{"compound": "(01-12) surface of α-AlF3 at its hexacoordinate site", "system": "reaction Al(N2H4)* + 3 F* → Al vacancy + AlF3(N2H4)(g) at a top Al atom (originally bonded to 6 F), 1.92 nm² supercell", "method": "RPBE//r2SCAN+rVV10", "remark": "not checked against measurements; a state may be metastable", "desorption energy of the etch product [eV]": 3.33}
{"compound": "ScF3(100) at its sixfold site", "system": "reaction ScI3* → Sc vacancy + ScI3(g) at a top Sc atom (originally bonded to 6 F), 1.62 nm² cell", "method": "r2SCAN+rVV10", "remark": "not checked against measurements; a state may be metastable; includes a rearrangement of the surface; the vacancy's form may be peculiar to r2SCAN+rVV10", "desorption energy of the etch product [eV]": 4.21}